First-principles data

## Zn3GaAlSe6 (R3), Ga vacancy
r2SCAN with HSE06 band edges results
emission width at 300 K (electron capture at charge -2): 0.35 eV

## ordered MgGe0.5Si0.5N2 (Pmn2_1, no. 31), point defect Mn_Mg
r2SCAN with HSE06 band edges results
emission width at 300 K (electron capture at charge +1): 0.58 eV

## Al17O21N3 (P1, no. 1), point defect V_Al, site 1a at 0.0 1.0 0.51
r2SCAN with HSE06 band edges results
remark: further charges may be stable
emission width at 300 K (electron capture at charge -2): 0.79 eV

## BaY2O4 (Pnma, no. 62), point defect K_Ba
r2SCAN with HSE06 band edges results
emission width at 300 K (electron capture at charge 0): 0.66 eV

## rhombohedral YOF (R-3m), interstitial Mo
r2SCAN with HSE06 band edges results
remark: further charges may be stable
emission width at 300 K (hole capture at charge +1): 0.67 eV

## RbMgAsI6 (P312, no. 149), point defect Li_Mg
r2SCAN+rVV10 with HSE06 band edges results
remark: further charges may be stable
emission width at 300 K (electron capture at charge 0): 0.59 eV

## rock salt BaS, point defect N_S
r2SCAN+rVV10 with HSE06 band edges results
remark: further charges may be stable
emission width at 300 K (hole capture at charge -1): 0.43 eV

## RbH2PO3 (P2_1/c, no. 14), point defect F_O, site 4e at 0.45 0.51 0.85
r2SCAN with HSE06 band edges results
remark: further charges may be stable
emission width at 300 K (hole capture at charge -1): 1.03 eV